Computed values

L12 yttrium trialuminide | r²SCAN | volume: 19.1 Å³/atom
Ru3O4 [Fd-3m] | PET-OMat-S (machine-learned potential) | lowest optical phonon at the zone centre (negative if imaginary): -80.36 cm⁻¹
CdMnSe2 [Cm], +2.25% uniaxial strain along [001], other dimensions held | LDA | magnetic moment: 0.00 μB/atom
bcc cobalt | MACE-MPA-0 (machine-learned potential) (remark: doubtful: the cell is unstable against strain in DFT) | elastic constant C11: 196.3 GPa | elastic constant C12: 209.2 GPa | elastic constant C44: 162.8 GPa
Li2PCl5 [I4/m] | SevenNet-l3i5 (machine-learned potential) | shear modulus (Hill average): 12.27 GPa | Young's modulus (Hill average): 31.91 GPa | elastic constant C11: 51.71 GPa | elastic constant C12: 7.85 GPa | elastic constant C13: 13.51 GPa | elastic constant C33: 69.91 GPa
Hf2 O8 Si1 Ti1 [I-4m2] | PBE | hole mass (harmonic mean over directions): 4.787 m_e
TiReGe [P-62m], +2% uniaxial strain along [11-20], other dimensions held | PBE | density of states within about 0.2 eV of the Fermi level: 0.241 states/eV per atom | energy relative to the unstrained cell: 6.204 meV/atom | uniaxial stress, positive in tension: 6.547 GPa
Bi2AlFeO6 (bismuth aluminum iron oxide) [R3], using the Bi2RuFeO6 cell parameters | r²SCAN | largest spin moment on one atom: 4.089 μB